DFT results

Compound, System, Functional, Remark, Defect effective U parameter centered on charge state -1 [eV]
a C vacancy near the interface of SiO2 on 4H-SiC(1-100), "1.2 Å into the 4H-SiC from interface 2, at a site bonded to 4 Si", hybrid DFT (HSE06), one site in one model; the carrier is trapped on other atoms nearby; involves a charge that breaks a bond of the interface's own; this method missed its lab check, -0.32